formula & space group & method & average distance from the Mg site to its 3 nearest neighbors [Å] \\
\hline
monoclinic Y3Pd2Mg4 intermetallic & C2/m, No. 12 & r2SCAN & 2.992 \\